Au4 Cd1 Fe1 Y3 (R-3, No. 148) by GGA-PBE → maximum spin magnetic moment on a single atom 2.960 Bohr magnetons